Calculated properties

tetragonal CrAg8 (#139) by HSEsol -> calculated energy band gap 0.00 eV
orthorhombic Hf2CN (#58) by LDA (VWN) -> calculated energy band gap 0.00 eV
tetragonal Ta2Pb (#139), -3.6% (110) biaxial strain by r2SCAN meta-GGA -> calculated energy band gap 0.00 eV
tetragonal CdSb2 (#96) by HSE06 hybrid DFT -> calculated energy band gap 1.16 eV
monoclinic BeCd3Te4 (#8) by r2SCAN-L -> calculated energy band gap 1.33 eV
cubic HfCo2In (#225) by PBEsol+SOC -> calculated energy band gap 0.00 eV
monoclinic NbW2CN2 (#8) by HSE06 hybrid DFT -> calculated energy band gap 0.00 eV
rhombohedral Al7P2As4Sb (#160) by HSE06 hybrid DFT -> calculated energy band gap 0.93 eV